DFT results

Cu5Mn (P2/m), (001) surface plane, 12.7 Å slab / DFT (PBEsol) / total magnetic moment per atom 0.63 μB per atom
GeSi10Sn (Pm) / revPBE (remark: doubtful: it includes the strain energy of another functional's geometry) / ΔE_mix vs. P2/m GeSi5 and P2/m SnSi5 -0.402 meV per atom
La2ScTl9 (P-3m1) / PW91 / electronic density of states near the Fermi level (within about 0.4 eV) 0.576 states/eV per atom
CdMgO3Zn (Cmc21) / PBE+D3(BJ) / volume per atom 13.4 Å3/atom